Calculated properties

P_Si substitutional defect at the coincidence-site interface of tetragonal-phase WSi2(110) and Ta-terminated WC-structured TaN(0001), solute coverage 1 atom per 0.71 nm², 4:9 coincidence cell, 0.2° rotation, TaN strained 3.1% and 2.3%; RPBE (remark: the same calculation in r2SCAN missed its lab check; an idealized interface, with no sites tried inside the TaN; the conductor would break within itself first); Rice-Wang change in work of separation per solute atom, solute on the WSi2 fracture surface (negative if embrittling): -0.10 eV
N on O's site near the interface of amorphous HfO2 on amorphous InGaZn4O7, 6.5 Å into the amorphous InGaZn4O7 from interface 2, at a site bonded to 1 Ga + 1 In + 2 Zn; HSE (remark: one site in one model; a metastable level; the glass itself may hold the carrier; includes a wider rearrangement of the stack; not converged with the cell's size; this method missed its lab check; includes rebonding); ΔQ (+1/0): 33.6 amu^½ Å
transition state for the gas-phase addition reaction CrO2Cl2 + NH3 → Cr(NH2O)(OH)Cl2, 2-step triplet route, step 2; ωB97X-D3(BJ); H–N separation for the bond that undergoes scission in the reaction: 1.24 angstrom; Mayer bond order of the H–N bond broken in the reaction: 0.56; H–O distance (bond formed in the reaction): 1.27 angstrom; MBO(H–O) for the bond formed during the reaction: 0.42; N–O distance (bond formed in the reaction): 1.40 angstrom; MBO(N–O) for the bond formed during the reaction: 0.99
aqueous cleavage of the Si-O bond of Si(CH=CH2)(CH3)2-OSiH3 (a cluster model of a silylated oxide or low-k film) by water (helped by H3PO4), 3 extra explicit H2O, [etchant] = 1 M, associative pathway; ωB97M-V/C-PCM//B3LYP-D4 (remark: this method missed its lab check; in ωB97M-V/SMD it lies below a neighboring minimum, so is no barrier from that side); G(TS2) − ΣG(isolated reactants) for Si–O bond breaking with 2 H transfers at 25 °C: 111.8 kJ/mol
uncovered (0001) face of ruthenium, band of the symmetric C-H stretch of CH2 bonded to C and Zn (one mode per cell) at the reacting site after the step ZnEt2 → ZnEt* + Et*, 1.0 nm² surface cell; r2SCAN+rVV10 (remark: such values missed their lab check in r2SCAN+rVV10; the product may have lower forms); harmonic vibrational frequency: 3011 cm⁻¹; anharmonicity-corrected wavenumber (Morse model): 2879 cm⁻¹; vibrational wavenumber in the harmonic approximation with hydrogen exchanged for deuterium: 2186 cm⁻¹
the reaction Ni(dmap)2* → Ni(CH3N(CH3)CH2C(CH3)O)(dmap)* + H* on Al/Ni-terminated NiAl(110) precovered with 4.9 Al(CH3) per nm², 1.64 nm² cell, dmap: 1-dimethylamino-2-propoxide; optB88-vdW//rev-vdW-DF2 (remark: the same calculation in rev-vdW-DF2 missed its lab check on clean surfaces' barriers; the barrier may be too high, as the path starts above the reactants' lowest state; the clean surface's cell may differ in width); ΔΔE_TS (covered − clean, each vs. gas phase): 0.71 eV
thermally driven ALD of Ni on Ni(111) with nickel 2,4-pentanedionate, Ni(C5H7O2)2, followed by H2O2, doses: 10 Pa for 2 s then 100 Pa for 10 s, with 5 s purges, acac: acetylacetonate; a mean-field microkinetic model on RPBE//rev-vdW-DF2 (worse than guessing on published processes) (remark: this model missed its lab check; the model has no sink for the precursor's carbon, so any that stays limits growth; no growth of Ni; that may be false, as this functional puts deposition too far uphill); net Ni gain per ALD cycle at a substrate temperature of 100 °C: 0.00 atoms/nm²; net Ni gain per ALD cycle at a substrate temperature of 200 °C: 0.00 atoms/nm²; net Ni gain per ALD cycle at a substrate temperature of 300 °C: 0.00 atoms/nm²; net Ni gain per ALD cycle at a substrate temperature of 400 °C: 0.00 atoms/nm²
Cl/Ta(110), 1.6 Cl atoms per nm², energetically preferred site; rev-vdW-DF2; Cl vib. freq. (fixed host, min. of 3 modes): 97 cm⁻¹; median of the three chlorine vibration frequencies in the rigid-lattice approximation: 161 cm⁻¹; highest of the three vibrational frequencies of Cl (host atoms fixed): 236 cm⁻¹
InAl7N8 [Cm], Sr on In's site, an ordered alloy, with chemical potentials relative to the elements of -2.06 eV for Sr and 0 eV for In; r2SCAN with HSE06 band edges (remark: not checked against measurements); ΔE_f(q = +1) with the Fermi energy at the VBM: 3.72 eV; ΔE_f(q = -1) with the Fermi energy at the VBM: 6.34 eV; energy of defect formation with the Fermi level at the gap centre: 4.08 eV
GaMe3 adsorbed on hydroxylated monoclinic ZrO2(-111), with 2.3 terminal OH, 2.3 bridging OH and 2.3 H2O per nm², intact molecule, surface coverage 0.75 nm^-2; r2SCAN+rVV10 (remark: not checked against measurements; a bond of the surface opens); adsorbate binding energy E_b (more negative = stronger binding): -1.13 eV
HfZrO4 [Pc], Mg on Hf's site next to W on Hf's site, polar orthorhombic phase, Hf and Zr in alternate (001) planes, charge -2, spin 1, about C1 symmetry, nucleus: Zr with 7 O at 2.03 to 2.26 Å, 3.4 Å from the atom with the most spin; r2SCAN on HSE06 geometries (remark: hardly checked against measurements for such a metal; the isotropic part lacks core polarization; in a test radical the isotropic part was over 25% off the all-electron value); axial hyperfine parameter b of ⁹¹Zr (defined by A∥ = a + 2b): 0.32 MHz
amorphous InGaZnO4, Zn atom (neighbours O at 1.93, 2.04 and 2.04 Å; H at 1.69 Å; nearest metal Zn at 2.70 Å; 1.69 Å from the defect) at an O vacancy holding one H (charge 0; as H on metal; the missing O was bonded to 1 Ga and 3 Zn; nearest metals Zn at 1.7 Å, Zn at 1.9 Å, Ga at 2.1 Å, Zn at 2.2 Å and In at 3.4 Å); HSE06 on r2SCAN geometries (remark: not checked against measurements; a learned potential made the glass; it may ionize in a larger cell; the isotropic part lacks core polarization; this form is never the stable one in HSE06); isotropic value of the ⁶⁷Zn hyperfine A tensor: -12.1 MHz; zinc-67 principal hyperfine parameter A of smallest magnitude: -2.5 MHz; ⁶⁷Zn hyperfine principal value (intermediate in magnitude): -13.1 MHz; ⁶⁷Zn hyperfine principal value (largest in magnitude): -20.8 MHz
wurtzite ZnO [P63mc], Cu on Zn's site next to Si on Zn's site, charge +2, spin 1/2, about C1 symmetry, nucleus: Cu with 3 O at 1.88 to 1.89 Å, part of the defect and with the most spin; DD-PBE0 on HSE06 geometries (remark: transition-metal guests' couplings missed their lab check; much of the isotropic part may be the PAW potential's error; the orbital term is left out, and may be large); isotropic hyperfine coupling constant a_iso for ⁶³Cu: -259 MHz
TMS-functionalized α-cristobalite SiO2(101) with 2.4 O-TMS and 2.4 OH per nm², F atom (bonded to Ta; accepting an H bond from O; one of 4 alike) of intact adsorbed TaF5, surface concentration Γ = 0.61 nm⁻²; r2SCAN+rVV10 (remark: one of several forms of this termination); F–Ta bond length: 1.90 angstrom; length of the hydrogen bond accepted from oxygen, measured between H and the acceptor: 1.89 angstrom; height above the topmost non-hydrogen atom of the adsorbate-free surface: -2.0 angstrom
bare RuAl(110) surface, etch step CF4(g) → CF3 (on 2 Ru) + F (on 1 Al and 1 Ru) (CF4 breaking its C-F bond), 1.00 nm² supercell; rev-vdW-DF2//r2SCAN+rVV10 (remark: not checked against measurements; its electronic state is in doubt; r2SCAN+rVV10's magnetism here may be an artefact); initial-state adsorption energy E_ads (negative values indicate binding): -0.14 eV; ΔE_rxn (separated reactants → product): -1.18 eV
cubic Y2O3 [Ia-3], In migration by the interstitial mechanism, path: the lowest for long-range travel, charge +1; GGA-PBEsol (remark: not checked against measurements); migration energy: 0.91 eV; migration volume (positive if pressure raises the barrier): 4.4 Å³; biaxial strain sensitivity of the activation energy for migration, (001) plane, tension positive, signed minimum over orientations: -100 meV/%; biaxial strain sensitivity of the activation energy for migration, (001) plane, tension positive, signed maximum over orientations: 25 meV/%; minimum strain derivative of the migration barrier over orientations, uniaxial stress along [110] (tensile strain positive): -40 meV/%; maximum strain derivative of the migration barrier over orientations, uniaxial stress along [110] (tensile strain positive): 35 meV/%
first intermediate in the aqueous cleavage of the Si-N bond of Si(NH2)(OH)2-N(SiH3)2 (a cluster model of silicon nitride) by two HF, 3 further explicit waters, etchant at 1 mol/L, its parts already together, associative path; at this point: adduct; B3LYP-D4/C-PCM; r(Si–N_leaving): 1.747 angstrom; Si–F bond distance (new bond): 1.708 angstrom; angle between the newly formed bond and the leaving-group bond: 93 °
Au [Fm-3m], Ir migration by the vacancy mechanism, on Au's site, paired with a vacancy of Au; optB86b-vdW on r2SCAN geometries (remark: not checked against measurements); barrier to long-range 3D migration: 1.55 eV; highest saddle-point energy for solute jumps, relative to the most stable solute–vacancy pair: 1.55 eV; binding energy of the solute–vacancy pair (positive values mean binding): 0.02 eV
Si3Ge (P-4m2) with Tl on 6.25% of the Ge sites (7.5×10²⁰ cm⁻³), ordered alloy, periodic array of neutral dopants, at the undoped r2SCAN lattice, no spin-orbit coupling; LAK on r2SCAN geometries (remark: not checked against measurements); undoped-host energy of the Γ–Z conduction valley 0.33 of the way from Γ toward Z, measured from the CBM: 0.156 eV; variation with doping of E_c − E_CBM for the valley at 0.33 of the way from Γ to Z: 0.012 eV
gaseous Ga2(C6H12NO)2(Me)4 in the saturated vapor over solid Ga2(C6H12NO)2(Me)4 (C6H12NO has SMILES CC([O-])=NC(C)(C)C), molecular crystal, space group P-1, hypothetical packing copied from the Al analogue; r2SCAN-D4//rev-vdW-DF2 (remark: the same calculation in rev-vdW-DF2 missed its lab check on differences between like compounds; melting and decomposition are ignored; this method overstates metal-organics' vapor pressures, on average over tenfold; a free molecule has an imaginary mode); amount fraction at the temperature at which the equilibrium vapour pressure is 1 Torr: 0.00067
amorphous In-Zn oxide (In:Zn = 1:5), H atom (of a hydroxyl; nearest O at 0.977 and 2.07 Å; its O has Zn at 2.04 Å (which has 4 O), Zn at 2.06 Å (4 O), Zn at 2.09 Å (4 O)) at interstitial H (charge -1; as a hydroxyl; nearest metals Zn at 2.4 Å, Zn at 2.4 Å, Zn at 2.5 Å, Zn at 2.6 Å and Zn at 2.6 Å); HSE06 on r2SCAN geometries (remark: such values missed their lab check, which had only other elements; a learned potential made the glass; it may ionize in a larger cell; metals trap two of the electrons, and in HSE06 such forms are almost never as stable as charge +1; includes a lasting rearrangement of the glass); NQCC C_Q for ²H: 0.260 MHz; electric-field-gradient (EFG) asymmetry η: 0.01
SiO2/4H-SiC structure with polar interfaces, Si atom (bonded to 3 C at 1.86 to 1.88 Å and 1 S at 2.27 Å; bonded to the added S; 0.8 Å into the 4H-SiC from the interface at the Si face (0001) of 4H-SiC) at a Si dangling bond (backed by three C) with added SH (charge +1; spin moment 1 μB; 0.7 Å into the amorphous SiO2 from the interface at the Si face (0001) of 4H-SiC) in a stack; HSE06 ΔSCF (remark: atoms' shifts narrowly missed their lab check; one small model of the interface; the mean of any spin-split line; the frozen core made Si's shifts 12% too large in test molecules); Si 2p XPS peak shift toward higher binding energy relative to the mean line inside defect-free 4H-SiC: 1.29 eV
Rh in place of one Si atom 5.0 Å below the Si/Ti-terminated TiSi(210) surface, axes b < c < a; BEEF-vdW on rescaled rev-vdW-DF2 geometries (remark: the same calculation in rev-vdW-DF2 missed its lab check on pure metals); E_sub (Rh replacing Si, solid Rh and Si as references): 1.04 eV
amorphous Ga-Zn-O with Ga:Zn = 5:1, O atom (neighbours Ga at 1.89 Å (which has 4 O), Ga at 1.91 Å (4 O), Ga at 1.91 Å (4 O)), no defects, quench #4, broadening = 1 eV, energy calibrated to expt. ZnO peak; r2SCAN with a full core hole (remark: not checked against measurements; a learned potential made the glass); O K-edge absorption cross section at the 1st of 3 peaks: 1.71 Mb; O K-edge XAS peak cross-section (peak 2 of 3): 1.11 Mb; absolute height of the 3rd of 3 oxygen K-edge absorption peaks: 0.39 Mb